Calculated properties

Calculations on the complex formed by a Mg dopant on a Ga site and a missing As atom (Mg_Ga–v_As) in zinc blende gallium monoarsenide (charge +2, atom: Mg with 3 As at 2.49 Å, part of the defect) with r2SCAN ΔSCF (remark: such values missed their lab check, which had only other elements; one k-point can split like atoms by about 0.3 eV; the frozen core may make Mg's shifts 10 to 20% too large) yield a Mg 2p binding energy minus that of magnesium substituting for gallium in charge state -1 of 1.44 eV, an initial-state Mg 2p binding-energy shift with respect to the Mg_Ga defect with charge -1 of 1.39 eV and a final-state contribution to the Mg 2p core-level shift relative to Mg on the Ga site in charge state -1 of 0.05 eV.

Calculations on the reaction Sn* + 4 F* + 2 THF(g) → Sn vacancy + SnF4(THF)2(g) at a top Sn atom (originally bonded to 6 F) on SnF4 surface with (001) orientation (1.65 nm² slab cell) with RPBE//r2SCAN+rVV10 (remark: not checked against measurements) yield an energy of the overall reaction per atom removed of 0.70 eV.